[DFT (PBEsol)] ordered Ge1.5Si1.5N4 (space group Pm), at 6 GPa: distance from Ge to its farthest first-shell neighbor = 1.842 angstrom, (V − V_0)/V_0 = -2.667 %
[rev-vdW-DF2] CdCl2 (space group R-3m), +3% shear strain between [1-100] and [0001]: lowest optical phonon frequency at Γ (imaginary shown as negative) = 124.8 1/cm
[PBE+D3(BJ)] ordered InSe0.75S0.25 (space group R3m), -0.8% biaxial strain in the (0001) plane: volume = 28 A^3/atom
[DFT (PBE)] MnPbS2 (space group C2/m): volume = 22 A^3/atom
[GFN1-xTB (tight binding)] ordered Si0.5Sn0.5 (space group R-3m), +2% biaxial strain in the (11-20) plane: volume = 28 A^3/atom
[DFT (r2SCAN)] TiWCo4 (space group F-43m): magnetic moment = 1.1 μB per atom
[HSE06@PBE] GaS, nanosheet, +1.6% uniaxial strain along a shortest lattice vector: E_vac − E_VBM = 6.7 eV
[SevenNet-0 (machine-learned potential)] YAgOS (space group I-4m2) (remark: without LO-TO splitting): top zone-centre optical mode = 386 1/cm
[DFT (PBEsol)] Pb3Ge2Te5 (space group R-3m), -1% biaxial strain in the (10-10) plane: strain energy per atom = 1.786 meV/atom, average in-plane stress (tensile positive) = -0.907 GPa
[GFN1-xTB (tight binding)] CuPt-ordered InP0.5As0.5, +3% biaxial strain in the (0001) plane (remark: without LO-TO splitting): top zone-centre optical mode = 316 1/cm
[PBE+D3(BJ)] HfZrSnS6 (space group P3m1), -2% biaxial strain in the (0001) plane: lattice constant a = 3.560 angstrom, lattice parameter c = 17.42 angstrom, calculated density = 5.044 g/cm³, average nearest-neighbour interatomic distance = 2.541 angstrom, shortest bond length from Zr to its first coordination sphere = 2.540 angstrom, distance from Zr to its farthest first-shell neighbor = 2.540 angstrom
[DFT (r2SCAN)] TaSnPt2Te8 (space group P2/m) (remark: doubtful: it relaxed to a cell whose proportions differ from the given one's by over 8%): ΔE_f = -0.3 eV atom⁻¹